compound  system  method  remark  result
trimethylsilylated α-cristobalite SiO$_{2}$(101) (2.4 OSiMe3/nm², 2.4 OH/nm²)  O atom (in C3H6O2; bonded to C, and to Si of the surface) of reacted EtCOOH (turned into C4H9O2 (with CH3 from the slab, on Si)), 0.61 nm⁻² coverage  r2SCAN ΔSCF on r2SCAN+rVV10 geometries  its lab check passed, but had no case like this; one of several forms of this termination; other products may be lower  core-level O 1s binding energy (from the vacuum level of the adsorbate-free surface, calibrated to one measured line) 536.37 eV; core-level O 1s binding-energy shift (relative to the substrate's own line) -0.89 eV; initial-state part of the O 1s shift (relative to the substrate's own line) -0.74 eV; final-state (screening) part of the O 1s shift (relative to the substrate's own line) -0.15 eV
non-crystalline Al$_{2}$O$_{3}$ carrying 7.2 OH per nm² of surface  O atom (bonded to C and Hf; accepting an H bond from O; one of 2 alike) of intact adsorbed Hf(OMe)4, 0.90 nm⁻² coverage  HSE06 ΔSCF on r2SCAN+rVV10 geometries  its lab check passed, but had no case like this; one small patch, and a learned potential made the glass; the surface is metastable, as it has a lower form; partly dissociated, with a bond stretched by over 18%; a bond of the surface opens  core-level O 1s binding energy (from the vacuum level of the adsorbate-free surface, calibrated to one measured line) 535.76 eV; core-level O 1s binding-energy shift (relative to the substrate's own line) -0.23 eV
pristine ($\bar{1}$11) facet of m-HfO$_{2}$  O atom (bonded to N, and to Hf of the surface) of intact adsorbed N2O, 0.76 nm⁻² coverage  PBEsol ΔSCF on r2SCAN+rVV10 geometries  its lab check passed, but had no case like this; less sure, as electrons probably drifted into a level that the hole pulls down  core-level O 1s binding energy (from the vacuum level of the adsorbate-free surface, calibrated to one measured line) 541.05 eV; core-level O 1s binding-energy shift (relative to the substrate's own line) 5.39 eV
amorphous InGaZnO4 with 6.9 OH per nm²  surface O atom (bonded to Zn and Ga, and to C of the adsorbate; 0.4 Å below the adsorbate-free surface's top heavy atom) beside intact adsorbed hexafluoroacetylacetone (enol), coverage 0.86 per nm²  HSE06 ΔSCF on r2SCAN+rVV10 geometries  its lab check passed, but had no case like this; one small patch, and a learned potential made the glass; the surface is metastable, as it has a lower form; at best metastable, as a reacted form is lower; a bond of the surface opens  core-level O 1s binding energy (from the vacuum level of the adsorbate-free surface, calibrated to one measured line) 536.66 eV; core-level O 1s binding-energy shift (relative to the substrate's own line) 2.12 eV